DFT results

Crystal	Theory	Remark	Result
cubic pyrochlore Ca2Nb2O7(110) covered by Mn5Si3-type Ti5Si3(10-10)	r2SCAN+rVV10	this method failed a lab check: work of separation	interfacial work of separation 1.85 J m⁻²
C2/m TaTe2(20-1) on P-6m2 InSe(0001)	r2SCAN+rVV10	this method failed a lab check: work of separation	interfacial work of separation 0.26 J m⁻²
Pm-3m ScF3(110) on F-43m BeTe(110)	r2SCAN+rVV10	-	interfacial work of separation 1.18 J m⁻²; minimum interfacial distance 1.53 angstrom; interface dipole 0.67 eV
CaZrO3(001)/Bi(0001) interface	r2SCAN+rVV10	this method failed a lab check: a work of adhesion's change between two substrates	interfacial work of separation 0.36 J m⁻²; metal–substrate work of adhesion W_a (not exceeding 2σ_metal) 0.36 J m⁻²; contact angle 80 °
Fm-3m LaMg3(110) on P-4m2 HgCdTe2(112) [zincblende (110)]	r2SCAN+rVV10	this method failed a lab check: work of separation	interfacial work of separation 1.45 J m⁻²
C2/m Sc2Si2O7(010) on Cmc21 K2S3(110)	r2SCAN+rVV10	-	interfacial work of separation 0.67 J m⁻²; minimum interfacial distance 2.53 angstrom; interface dipole 0.22 eV
trigonal CaMg2Bi2(10-11) covered by orthorhombic perovskite GdGaO3(001)	r2SCAN+rVV10	-	interfacial work of separation 1.03 J m⁻²; minimum interfacial distance 1.95 angstrom; interface dipole -0.90 eV
rutile-type RuO2(110) covered by tetragonal InBi(001)	r2SCAN+rVV10	-	interfacial work of separation 1.21 J m⁻²; minimum interfacial distance 2.07 angstrom; work function of InBi minus that of RuO2 -0.96 eV
R-3m LiPb(01-12) on Pm-3m VTc(110)	r2SCAN+rVV10	-	interfacial work of separation 2.50 J m⁻²; minimum interfacial distance 2.78 angstrom; work function of LiPb minus that of VTc -1.06 eV
rhombohedral BaSiF6(10-10) covered by triclinic HfZrO4(001) [baddeleyite (001)]	r2SCAN+rVV10	-	interfacial work of separation 0.67 J m⁻²; minimum interfacial distance 2.28 angstrom; interface dipole 0.97 eV
P-4m2 AlInAs2(100) [zincblende (110)] on P42/mnm GeO2(110)	r2SCAN+rVV10	-	interfacial work of separation 0.75 J m⁻²; minimum interfacial distance 1.83 angstrom; interface dipole -1.53 eV
hexagonal Zr5Ge3(10-10) covered by tetragonal TiAl3(001)	r2SCAN+rVV10	-	interfacial work of separation 3.43 J m⁻²; minimum interfacial distance 2.72 angstrom; work function of TiAl3 minus that of Zr5Ge3 -0.09 eV